Calculated properties

Calculations on lithium magnesium nitride (space group No. 216) with r2SCAN yield a density of 2.47 g/cm³, a signed distance to the hull of all other phases (positive above) of -66 meV atom⁻¹ and an E_coh of 3.47 eV/atom. Experiment gives LiMgN (antifluorite type) a density of 2.41 g/cm³.
Calculations on NbW (space group No. 74) with r2SCAN yield a density of 13.66 g/cm³, a signed distance to the hull of all other phases (positive above) of 12 meV atom⁻¹, an E_coh of 7.25 eV/atom and a density of states at the Fermi level of 0.57 per eV per atom.
With r2SCAN, we obtain for KTi₂OS₂ (space group No. 123) a density of 3.12 g/cm³, a signed distance to the hull of all other phases (positive above) of 10 meV atom⁻¹, an E_coh of 5.18 eV/atom and a density of states at the Fermi level of 0.18 per eV per atom.
With r²SCAN+rVV10, we obtain for GaPSeS₃ (space group No. 14) a density of 3.19 g/cm³.
Calculations on Zr₆BePb₂ (space group No. 189) with PBE yield a density of 8.06 g/cm³, a signed distance to the hull of all other phases (positive above) of -22 meV atom⁻¹, an E_coh of 5.40 eV/atom and a density of states at the Fermi level of 1.02 per eV per atom.
With r²SCAN+rVV10, we obtain for K₁₁Na₁₀Cl₂₁ (space group No. 44) a density of 2.11 g/cm³ and an E_coh of 3.35 eV/atom.
With rev-vdW-DF2, we obtain for Sb₂Se₂S (space group No. 166) a density of 5.51 g/cm³ and a signed distance to the hull of all other phases (positive above) of -2 meV atom⁻¹.
Calculations on MgPtGe (space group No. 62) with PBEsol yield a density of 8.79 g/cm³ and a density of states at the Fermi level of 0.39 per eV per atom.
Calculations on 2H-copper aluminum oxide (space group No. 194) with r2SCAN yield a density of 5.14 g/cm³, a signed distance to the hull of all other phases (positive above) of -27 meV atom⁻¹ and an E_coh of 5.58 eV/atom. Measurements on CuAlO2 (delafossite, R-3m) find a density of 5.06 g/cm³.
Calculations on Sr₂Ge₂Bi (space group No. 65) with r²SCAN+rVV10 yield a density of 6.17 g/cm³, a signed distance to the hull of all other phases (positive above) of 43 meV atom⁻¹, an E_coh of 3.63 eV/atom and a density of states at the Fermi level of 0.40 per eV per atom.
With r2SCAN, we obtain for CaTh₂N₂Se₂ (space group No. 166) a density of 7.51 g/cm³, a signed distance to the hull of all other phases (positive above) of 4 meV atom⁻¹ and an E_coh of 6.32 eV/atom.
Calculations on Nb₅B₃C (space group No. 38) with r2SCAN yield a density of 7.59 g/cm³, a signed distance to the hull of all other phases (positive above) of 102 meV atom⁻¹, an E_coh of 7.15 eV/atom and a density of states at the Fermi level of 0.38 per eV per atom.
Calculations on MgCd₂MnTe₄ (space group No. 121) with r²SCAN+rVV10 yield a density of 5.06 g/cm³, a signed distance to the hull of all other phases (positive above) of 9 meV atom⁻¹ and an E_coh of 2.89 eV/atom.
With r2SCAN, we obtain for YSc₃Ge₂C (space group No. 107) a density of 4.54 g/cm³, a signed distance to the hull of all other phases (positive above) of 3 meV atom⁻¹, an E_coh of 5.46 eV/atom and a density of states at the Fermi level of 0.06 per eV per atom.
With r²SCAN+rVV10, we obtain for NaB₂F₇ (space group No. 1) a density of 2.50 g/cm³ and an E_coh of 5.12 eV/atom.
With r2SCAN, we obtain for RbSnIO6 (space group P312) a density of 4.60 g/cm³, a signed distance to the hull of all other phases (positive above) of 25 meV atom⁻¹ and an E_coh of 3.63 eV/atom.
Calculations on NaGaS₂ (space group No. 122) with r2SCAN yield a density of 2.86 g/cm³, a signed distance to the hull of all other phases (positive above) of -32 meV atom⁻¹ and an E_coh of 3.59 eV/atom.
With r²SCAN+rVV10, we obtain for GeIBr (space group No. 62) a density of 4.77 g/cm³, a signed distance to the hull of all other phases (positive above) of 13 meV atom⁻¹ and an E_coh of 2.75 eV/atom.
With r²SCAN+rVV10, we obtain for potassium orthovanadate (space group No. 198) a density of 2.80 g/cm³, a signed distance to the hull of all other phases (positive above) of 13 meV atom⁻¹ and an E_coh of 4.78 eV/atom.
Calculations on Ca₂Sn₂GeTe₅ (space group No. 166) with r2SCAN yield a density of 5.44 g/cm³, a signed distance to the hull of all other phases (positive above) of 45 meV atom⁻¹ and an E_coh of 3.44 eV/atom.
Calculations on LaBi₃O₄S₂ (space group No. 7) with r2SCAN yield a density of 8.01 g/cm³ and an E_coh of 4.45 eV/atom.
With r2SCAN, we obtain for Cs₆AuPb₈ (space group No. 148) a density of 6.08 g/cm³, a signed distance to the hull of all other phases (positive above) of 66 meV atom⁻¹, an E_coh of 2.33 eV/atom and a density of states at the Fermi level of 0.66 per eV per atom.
Calculations on SrPtIn4 (space group Cmcm) with r2SCAN yield a density of 8.34 g/cm³, a signed distance to the hull of all other phases (positive above) of -1 meV atom⁻¹, an E_coh of 3.46 eV/atom and a density of states at the Fermi level of 0.32 per eV per atom.
With HSE06, we obtain for CuZnSb (space group F-43m) a density of 7.06 g/cm³ and a signed distance to the hull of all other phases (positive above) of 167 meV atom⁻¹.